Relaxed structures from a DFT study of a free-standing (011) film of 8 cation layers cut from polar orthorhombic (Pca21) Hf0.5Zr0.5O2; polar axis c, Hf and Zr in alternate planes, at -3% biaxial strain, with 1 × (OH⁻ added on the positive face and H⁺ added on the negative face) per 35 Å² cell

They can include metastable forms, forms that only their symmetry keeps from distorting, and reference structures, such as a clean host or a free molecule. Many lattices were held, and may come from another functional. Learned potentials proposed many of the starting structures, and made any amorphous part.

A film (2 H, 8 Hf, 33 O and 8 Zr atoms), relaxed in r2SCAN+rVV10:
51
Lattice="5.0906 0 0 0.0176 6.9276 0 0 0 30.7" pbc="T T F"
H 3.204 5.257 7.009
O 2.761 4.884 7.772
O 3.731 0.11 9.578
O 1.221 0.171 9.631
Zr 2.462 5.439 9.62
O 1.637 3.536 10.044
Hf 2.501 1.695 10.231
O 4.208 2.669 10.205
Zr 4.96 0.051 11.238
O 3.817 5.15 11.285
Hf 0.184 3.653 11.537
O 1.301 5.5 11.638
O 0.976 1.718 11.916
O 3.253 0.93 11.999
O 3.88 3.375 13.174
Hf 2.758 5.311 13.204
O 1.317 3.726 13.48
Zr 2.383 1.896 13.591
O 4.544 6.261 13.588
O 1.895 6.872 14.144
Zr 4.904 3.574 15.071
O 3.776 1.663 15.169
O 3.164 4.712 15.237
Hf 0.167 0.056 15.315
O 1.174 1.953 15.406
O 0.744 5.115 15.951
Hf 2.748 1.687 17.013
O 3.965 6.769 17.007
O 4.132 3.374 17.103
Zr 2.479 5.076 17.147
O 1.416 0.144 17.35
O 1.623 3.237 17.706
O 3.658 1.627 18.838
Hf 5.051 3.321 18.944
Zr 5.002 6.887 18.879
O 3.678 5.095 18.982
O 1.107 5.173 19.214
O 0.944 1.595 19.685
O 3.888 3.27 20.838
Hf 2.654 5.1 20.762
O 3.908 6.916 20.838
Zr 2.338 1.621 21.256
O 1.382 3.594 21.358
O 1.428 6.592 21.441
Zr 4.906 3.351 22.627
Hf 4.916 6.839 22.617
O 3.613 5.108 22.665
O 1.019 1.636 22.887
O 3.675 1.622 22.928
O 0.74 5.127 23.687
H 1.712 5.139 23.691

A film (2 H, 8 Hf, 33 O and 8 Zr atoms), relaxed in r2SCAN+rVV10:
51
Lattice="5.0906 0 0 0.0176 6.9276 0 0 0 30.6" pbc="T T F"
H 2.447 4.306 7.005
O 2.683 4.95 7.67
O 3.73 0.119 9.498
O 1.215 0.191 9.542
Zr 2.451 5.456 9.529
O 1.636 3.533 9.946
O 4.206 2.683 10.104
Hf 2.503 1.698 10.151
Zr 4.962 0.053 11.149
O 3.824 5.154 11.195
Hf 0.185 3.656 11.437
O 1.316 5.5 11.524
O 0.978 1.723 11.828
O 3.262 0.94 11.916
O 3.884 3.381 13.081
Hf 2.766 5.315 13.108
O 1.321 3.737 13.385
Zr 2.386 1.906 13.501
O 4.555 6.261 13.492
O 1.901 6.877 14.047
Zr 4.91 3.58 14.976
O 3.782 1.667 15.075
O 3.171 4.719 15.143
Hf 0.174 0.06 15.219
O 1.18 1.959 15.312
O 0.75 5.12 15.858
Hf 2.756 1.693 16.92
O 3.973 6.775 16.913
O 4.138 3.379 17.008
Zr 2.485 5.081 17.052
O 1.423 0.149 17.255
O 1.63 3.243 17.611
O 3.663 1.632 18.744
Hf 5.058 3.327 18.849
Zr 5.009 6.893 18.784
O 3.685 5.1 18.887
O 1.113 5.178 19.119
O 0.951 1.601 19.59
O 3.895 3.276 20.743
Hf 2.661 5.106 20.667
O 3.916 6.921 20.743
Zr 2.346 1.627 21.161
O 1.39 3.6 21.262
O 1.436 6.599 21.345
Zr 4.913 3.356 22.532
Hf 4.924 6.844 22.521
O 3.621 5.114 22.569
O 1.026 1.642 22.792
O 3.683 1.628 22.832
O 0.747 5.133 23.592
H 1.72 5.145 23.595

A film (2 H, 8 Hf, 33 O and 8 Zr atoms), relaxed in r2SCAN+rVV10:
51
Lattice="5.0906 0 0 0.0176 6.9276 0 0 0 30.7" pbc="T T F"
H 3.223 5.378 7.01
O 2.561 5.247 7.689
Zr 2.411 5.197 9.617
O 3.696 0.167 9.697
O 3.685 3.364 9.684
O 1.191 3.465 9.729
O 1.214 0.049 9.77
Hf 2.385 1.767 10.035
Zr 4.923 0.008 11.286
Hf 4.922 3.508 11.282
O 3.603 5.214 11.415
O 1.059 1.79 11.719
O 3.581 1.783 11.668
O 1.062 5.184 11.721
O 4.15 3.579 13.344
Hf 2.652 5.215 13.269
O 4.084 6.892 13.338
Zr 2.529 1.734 13.483
O 1.554 6.894 13.749
O 1.628 3.535 13.832
Hf 5.01 0.005 15.171
O 3.614 1.745 15.235
Zr 5.067 3.512 15.202
O 3.512 5.25 15.232
O 1.049 1.718 15.563
O 0.922 5.252 15.763
O 4.119 0.06 17.101
Hf 2.635 1.757 17.093
O 4.078 3.468 17.095
Zr 2.591 5.217 17.115
O 1.56 3.444 17.543
O 1.625 0.068 17.631
Zr 5.052 0.04 18.981
O 3.54 1.787 18.986
Hf 5.017 3.486 18.96
O 3.566 5.202 18.984
O 0.976 5.192 19.472
O 0.936 1.79 19.556
O 4.016 0.021 20.829
O 4.052 3.502 20.848
Zr 2.657 1.766 20.933
Hf 2.639 5.22 20.894
O 1.505 0.01 21.447
O 1.562 3.512 21.514
O 3.605 5.253 22.668
Hf 5 6.887 22.709
O 3.641 1.718 22.774
Zr 5.022 3.601 22.758
O 0.759 5.237 23.542
O 0.864 1.721 23.591
H 1.834 1.702 23.69
